First-principles data

Calculations on a nitrogen dangling bond with three Ga neighbours plus an added F atom, near the interface of an Al2O3 on GaN(0001) stack (1.3 Å deep in GaN, interface 2, N-face (000-1) GaN/Al2O3) with DFT-HSE06 (remark: one site in one model; the passivant doesn't stay bonded at the defect; the defect moves or rebonds away from this site) yield a shortest bond length of the F atom, to Al, charge state -1 of 1.844 Å and a partial charge of the fluorine atom from intrinsic atomic orbitals, charge state -1 of -0.53 e.